In₂LiSe₃I (P1, No. 1) / PET-MAD-S 1.6 (machine-learned potential) / volume 30.4 Å³ per atom